First-principles data

Within PBEsol on HSE06 geometries, the P_Si–Cl_C pair in 4H-CSi [P63mc] (4H polytype, charge +1, spin 1/2, on the hexagonal site of C and the hexagonal site of Si, about Cs symmetry, nucleus: Si with 4 C at 1.89 to 1.90 Å, 2.65 Å from the atom with the most spin) (remark: the isotropic part lacks core polarization) is found to have a ²⁹Si a_iso of -1.29 MHz and a silicon-29 dipolar hyperfine coupling constant (A∥ − A_iso)/2 of -1.48 MHz. aqueous-phase oxidation of the Si-Si bond of SiH(OSiH3)(SiH3)-SiH3 (Si native-oxide cluster model) by H2O2 + NH3 (3 further explicit waters, etchant at 1 mol/L, its parts already together, multistep oxidation) was studied in LC-ωPBE-D3(BJ)/SMD//B3LYP-D4 (remark: this method missed its lab check; the change with temperature is unreliable), where its common logarithm of the transition-state theory (TST) rate per bond per second with 1 molar pre-associated etchant at 80 °C equals 1.1. Within HSE, an In vacancy near the In-terminated InP(001)/Al2O3 interface (3.5 Å into the InP from interface 1, the upper cation-terminated (001) face of InP against Al2O3, at a site bonded to 4 P) (remark: one site in one model; a metastable level; this method missed its lab check) is found to have a (-2/-3) charge transition level above the VBM of InP of 1.08 eV, a CTL (-2/-3) depth below the InP CBM of 0.24 eV, a trap energy E_T − E_V for the -2/-3 transition, with respect to the a-Al2O3 valence band of 2.83 eV and an energy from the -2/-3 transition level up to the amorphous Al2O3 CBM of 2.61 eV. ferroelectric orthorhombic (Pca2_1) Hf0.5Zr0.5O2(001) sandwiched between HfN(110) electrodes under short-circuit conditions (8 cation planes thick, ordered alloy, rock-salt HfN strained to fit the film, abrupt single-domain model, polarization counted from cubic fluorite, planes counted from the interface that the polarization points away from) was studied in r2SCAN+rVV10 (remark: not checked against measurements; the electrode is strained by up to 5.1%), where its out-of-plane polar displacement of cations relative to anions in cation layer 2 equals 0.25 angstrom, its out-of-plane polar displacement of cations relative to anions in cation layer 3 equals 0.27 angstrom, its out-of-plane polar displacement of cations relative to anions in cation layer 4 equals 0.27 angstrom, its out-of-plane polar displacement of cations relative to anions in cation layer 5 equals 0.27 angstrom, its out-of-plane polar displacement of cations relative to anions in cation layer 6 equals 0.26 angstrom and its out-of-plane polar displacement of cations relative to anions in cation layer 7 equals 0.21 angstrom. Within PBEsol on r2SCAN geometries, the recoil ejection of O from the surface of bare amorphous HfO2 (kick along the outward normal to the O atom, which has 3 O-Hf bonds to the surface and lies 1.21 Å below the highest atom, 1.19 nm² cell at 0 K) (remark: not checked against measurements; a learned potential made the glass) is found to have a frozen-geometry removal energy E_rem of neutral O of 9.94 eV. the gas-phase silylation Rh(hfac)(CO)2 + SiH2Cl2 → Rh(SiHCl2)(CO)2 + Hhfac (Hhfac: hexafluoroacetylacetone (enol), hfac: hexafluoroacetylacetonate) was studied in transition-state theory with Eckart tunneling on ωB97M-V//ωB97X-D3(BJ) (remark: not checked against measurements), where its log10(k_∞/cm³ molecule⁻¹ s⁻¹) at 100 °C equals -27.6, its log10(k_∞/cm³ molecule⁻¹ s⁻¹) at 200 °C equals -24.9, its log10(k_∞/cm³ molecule⁻¹ s⁻¹) at 300 °C equals -23.1 and its log10(k_∞/cm³ molecule⁻¹ s⁻¹) at 400 °C equals -21.8. Within DLPNO-CCSD(T)/CBS//B3LYP-D4 plus ωB97M-V/SMD solvation with no outer waters, the complexation equilibrium [Cu(H2O)4]⁺ + C9H6NO⁻ ⇄ [Cu(C9H6NO)(H2O)] + 3 H2O in water (ligand, in any protonation state: 8-hydroxyquinolinate) (remark: the same calculation in ωB97M-V/SMD missed its lab check; the method's mean absolute error on like measurements is 9.5 log units) is found to have a log10 of the complex formation constant at 25 °C of 17.5. the second intermediate in the aqueous cleavage of the Ta-O bond of TaO(OH)2-OTaO(OH)2 (a cluster model of Ta2O5) by HF (4 further explicit waters, etchant at 1 mol/L, a path on which the metal first binds the new group; at this point: with the bond whole and a new group other than water on the metal) was studied in ωB97M-V/SMD//B3LYP-D4, where its WBI of the Ta–O bond to the leaving group equals 0.41, its IAO partial charge of the central Ta equals 2.04 e, its IAO charge on the leaving O equals -0.81 e and its new-bond Ta–F Wiberg index equals 0.59. Within HISS, the V_C–Al_C pair in cubic diamond (C) (net spin 0 μB at charge +1 and 1 μB at charge 0) (remark: this method missed its lab check) is found to have a (+/0) thermodynamic transition level above the valence band edge of 0.87 eV and a (+/0) thermodynamic transition level below the conduction band edge of 5.15 eV. Within HSE06 on r2SCAN geometries, an O atom (bonded to 3 Ga; 3.48 Å from the defect) (the higher in coupling of 2 such) at an O vacancy (charge +2; the missing O was bonded to 3 Ga; nearest metals Ga at 2.2 Å, Ga at 2.6 Å, Ga at 2.9 Å, Ga at 3.1 Å and Ga at 3.1 Å) in a-In-Ga-O (cation ratio In:Ga = 1:5) (remark: such values missed their lab check; a learned potential made the glass) is found to have a C_Q (e²qQ/h) of ¹⁷O of 6.58 MHz. C on O's site next to Fe on Ga's site in β-Ga2O3 [C2/m] (charge +3, spin 2, on the Ga site with 6 O at a mean 2.00 Å and the O site with 3 Ga at a mean 1.87 Å, about Cs symmetry, nucleus: Fe with 3 O at 1.97 to 2.15 Å and 1 C at 2.49 Å, part of the defect and with the most spin) was studied in PBEsol on HSE06 geometries, where its Voronoi spin population of the atom equals 3.442 electrons. Within GGA-PBEsol, diffusion of the Si vacancy along the coincidence interface of tetragonal WSi2(110) with Ti-terminated TiN(111) (matched at 4:9 surface cells, rotated by 0.2°, TiN strained by 1.2% and 0.4%) (remark: the same calculation in r2SCAN missed its lab check; an idealized interface) is found to have a segregation energy relative to the same defect in bulk WSi2 (negative = favourable) of -0.56 eV. An O atom (bonded to Ti of the surface; accepting an H bond from O) of reacted H2O2 (split into O (on Ti) and H2O (with no bond to the surface)) on TiN(111), with a full layer of NH in the places of the next N (coverage 1.08 per nm²) was studied in r2SCAN ΔSCF on r2SCAN+rVV10 geometries (remark: its lab check passed, but had no case like this; an idealized termination; other products may be lower), where its O 1s BE (vs. E_F, one-point calibration to experiment) equals 529.37 eV. Within collision-limit rate theory on r2SCAN-D4//ωB97X-D3(BJ), the gas-phase formation of WH4Br and AlH2Br from WH3Br2 and AlH3 via ligand exchange (remark: not checked against measurements; no saddle was found, and the real rate may be far lower; the pair may be trapped as a complex; strong spin-orbit coupling is left out) is found to have a decadic logarithm of an upper limit on the reaction rate constant in cm³ per molecule per second at 100 °C in the high-pressure limit of -9.4, a decadic logarithm of an upper limit on the reaction rate constant in cm³ per molecule per second at 200 °C in the high-pressure limit of -9.3, a decadic logarithm of an upper limit on the reaction rate constant in cm³ per molecule per second at 300 °C in the high-pressure limit of -9.3 and a decadic logarithm of an upper limit on the reaction rate constant in cm³ per molecule per second at 400 °C in the high-pressure limit of -9.3. An O atom (neighbours In at 2.03 Å (which has 7 O), In at 2.07 Å (6 O), In at 2.07 Å (6 O)) in amorphous In-Ga-Zn oxide (In:Ga:Zn = 3:2:1) (defect-free, quenched sample 4, 1 eV broadening, energy scale calibrated to ZnO's measured peak) was studied in LAK with a full core hole on r2SCAN geometries (remark: not checked against measurements; a learned potential made the glass), where its O K-edge XANES peak height (absolute cross section, peak 1 of 3) equals 0.95 Mb, its σ_peak (O K-edge, 2nd of 3 peaks) equals 0.87 Mb and its O K-edge NEXAFS cross section at the 3rd of 3 maxima equals 0.36 Mb. SiH4(ads) → SiH3(ads) + H(ads) on Mo3Si(110) (Si termination, Si precoverage 8.9 nm⁻²) (1.35 nm² cell) was studied in rev-vdW-DF2, where its Si-H separation at the saddle point for the dissociating bond equals 1.71 angstrom, its absolute value of the transition-state imaginary frequency, frozen slab equals 351 cm^-1, its q_ads(TS), net Bader charge equals -0.16 e and its zero-point energy correction to the forward activation energy equals -0.07 eV.